Computed values

Formula & Space group & System & Functional & Remark & Atomic volume [A^3/atom] \\
\hline
Zr$_2$In$_2$C & R-3m, #166 & - & r²SCAN+SOC & - & 20 \\
La2Au2AlInGa4 & Pmm2 & - & DFT-PBEsol & - & 21 \\
Fe$_2$Rh$_5$Pt & I4/mmm, #139 & - & DFT-PBEsol & - & 13 \\
Ne & Fm-3m, #225 & at 4 GPa & r²SCAN+D3(BJ) & doubtful: two programs disagree under rVV10 & 13 \\